Crystal; Space group; Method; Result
BC2N; P2221; r2SCAN+D4; CBM effective mass 0.42 m_0
tetragonal Bi2IKLi4; P4/mmm; r2SCAN+rVV10; net magnetic moment μ 0.00 μ_B/atom